First-principles data

ordered LaCoZn0.5Cd0.5 (P-3m1), in the La2Pd2ZnCd lattice by PBEsol+DMFT -> largest long-lived d-shell local moment in the paramagnetic state 0.952 μB, largest instantaneous d-shell magnetic moment 1.615 μB, mass enhancement m*/m 2.122
Ta3Zr2Fe2 (C2/m), -2.4% (001) biaxial strain by PBEsol+DMFT -> largest long-lived d-shell local moment in the paramagnetic state 0.148 μB, largest instantaneous d-shell magnetic moment 1.706 μB, mass enhancement m*/m 1.103
Zr4MoIr3 (I4/mmm) by PBEsol+DMFT -> largest long-lived d-shell local moment in the paramagnetic state 0.030 μB, largest instantaneous d-shell magnetic moment 1.659 μB, mass enhancement m*/m 1.011
HfZrVS6 (R3) by PBEsol+DMFT -> largest long-lived d-shell local moment in the paramagnetic state 1.108 μB, largest instantaneous d-shell magnetic moment 1.920 μB, mass enhancement m*/m 2.002
TaCo (P4/nmm) by PBEsol+DMFT -> largest long-lived d-shell local moment in the paramagnetic state 0.335 μB, largest instantaneous d-shell magnetic moment 1.458 μB, mass enhancement m*/m 1.450
TaVPt2Se8 (P-1) by PBEsol+DMFT -> largest long-lived d-shell local moment in the paramagnetic state 2.003 μB, largest instantaneous d-shell magnetic moment 2.447 μB
CrSb3Se6S2 (C2/m) by PBEsol+DMFT -> largest long-lived d-shell local moment in the paramagnetic state 2.736 μB, largest instantaneous d-shell magnetic moment 3.081 μB
Pd4FeNi4 (I4/mmm) by PBEsol+DMFT -> largest long-lived d-shell local moment in the paramagnetic state 2.864 μB, largest instantaneous d-shell magnetic moment 3.004 μB
BaSrCrSnO6 (F-43m), +1.5% biaxial strain in the (001) plane by PBEsol+DMFT -> largest long-lived d-shell local moment in the paramagnetic state 1.989 μB, largest instantaneous d-shell magnetic moment 2.324 μB
TaFeB (Cmcm), at p = 8 GPa by PBEsol+DMFT -> largest long-lived d-shell local moment in the paramagnetic state 1.563 μB, largest instantaneous d-shell magnetic moment 2.196 μB
Ti6W5Al (Immm), +3% uniaxial strain parallel to [100] by PBEsol+DMFT -> largest long-lived d-shell local moment in the paramagnetic state 0.117 μB, largest instantaneous d-shell magnetic moment 1.598 μB, mass enhancement m*/m 1.070
Mn6S4SeTe (Cm), +1.5% uniaxial strain along [001] by PBEsol+DMFT (remark: not the ground state) -> largest long-lived d-shell local moment in the paramagnetic state 4.827 μB, largest instantaneous d-shell magnetic moment 4.845 μB
CoFe2Ni5 (Cmmm) by PBEsol+DMFT -> largest long-lived d-shell local moment in the paramagnetic state 2.351 μB, largest instantaneous d-shell magnetic moment 2.643 μB
ordered MnSe0.5Te0.5 (Pmmn) by PBEsol+DMFT (remark: not the ground state) -> largest long-lived d-shell local moment in the paramagnetic state 4.421 μB, largest instantaneous d-shell magnetic moment 4.468 μB
Hf4CrC2N3 (I4mm) by PBEsol+DMFT (remark: not the ground state) -> largest long-lived d-shell local moment in the paramagnetic state 2.244 μB, largest instantaneous d-shell magnetic moment 2.730 μB
Nb2CrB6 (P6/mmm), in the V2CrB6 lattice by PBEsol+DMFT -> largest long-lived d-shell local moment in the paramagnetic state 0.717 μB, largest instantaneous d-shell magnetic moment 1.995 μB, mass enhancement m*/m 1.690